DFT results

* tungsten digermanide (I4/mmm, tetragonal), +0.75% uniaxial strain along [100]: WC electronic density of states near the Fermi level (within about 0.2 eV) 0.279 states/eV per atom, mean carrier speed at the Fermi energy 4.444 10⁵ m/s
* W2IrNi intermetallic (Pmmm, orthorhombic): TM electronic density of states near the Fermi level (within about 0.2 eV) 0.698 states/eV per atom, mean carrier speed at the Fermi energy 3.690 10⁵ m/s
* CdSb2 (I4122): optB86b-vdW electronic density of states near the Fermi level (within about 0.2 eV) 0.145 states/eV per atom
* La2Sn2Te (lanthanum tin telluride) (R-3m, rhombohedral): hybrid DFT (HSE06) electronic density of states near the Fermi level (within about 0.2 eV) 0.318 states/eV per atom
* Au2Cu3 (I4/mmm), at 3 GPa: LAK electronic density of states near the Fermi level (within about 0.2 eV) 0.268 states/eV per atom
* Nb3Pd intermetallic (Cmmm, orthorhombic): hybrid DFT (HSE06) (remark: doubtful) electronic density of states near the Fermi level (within about 0.2 eV) 0.661 states/eV per atom
* La3BiAs2 (Immm): hybrid DFT (HSE06) electronic density of states near the Fermi level (within about 0.2 eV) 0.065 states/eV per atom, modulus of rigidity (Hill average) 38.83 GPa, Young's modulus E in the Hill approximation 96.49 GPa, Poisson's ratio νH in the Hill approximation 0.243, polycrystalline longitudinal sound velocity 4.112 km s⁻¹, shear sound speed (polycrystalline) 2.397 km s⁻¹
* BaGaGe (barium gallium germanide) (P-6m2, hexagonal), on the lattice of BaAuGe: OFR2 electronic density of states near the Fermi level (within about 0.2 eV) 0.521 states/eV per atom, mean carrier speed at the Fermi energy 5.238 10⁵ m/s
* WZr2S3Se3 (P3m1): DFT-PBEsol electronic density of states near the Fermi level (within about 0.2 eV) 0.241 states/eV per atom
* TiCu2Ga intermetallic (Fm-3m, cubic): DFT (LDA) electronic density of states near the Fermi level (within about 0.2 eV) 0.403 states/eV per atom, mean carrier speed at the Fermi energy 5.114 10⁵ m/s
* Y2PtSi (yttrium platinum silicide) (Amm2, orthorhombic): r²SCAN+rVV10 electronic density of states near the Fermi level (within about 0.2 eV) 0.573 states/eV per atom, mean carrier speed at the Fermi energy 3.359 10⁵ m/s
* ordered LaAl0.25Ga0.75 (Cm, monoclinic), +2% biaxial strain in the (001) plane: vdW-DF3-opt1 electronic density of states near the Fermi level (within about 0.2 eV) 1.133 states/eV per atom
* HfZrTa2N4 (Pmm2): DFT (LDA) electronic density of states near the Fermi level (within about 0.2 eV) 0.307 states/eV per atom
* LuCo2Ge2 (lutetium cobalt germanide) (I4/mmm, tetragonal), +1.5% uniaxial strain along [001]: MS-B86bl electronic density of states near the Fermi level (within about 0.2 eV) 0.378 states/eV per atom
* Mn2PtGe (P4/mmm): WC electronic density of states near the Fermi level (within about 0.2 eV) 0.836 states/eV per atom, mean carrier speed at the Fermi energy 2.473 10⁵ m/s, spin polarization around the Fermi energy -51.78 %, maximum site-projected spin moment 3.138 μB
* PdInSn intermetallic (P6_3mc, hexagonal): r²SCAN+rVV10 electronic density of states near the Fermi level (within about 0.2 eV) 0.347 states/eV per atom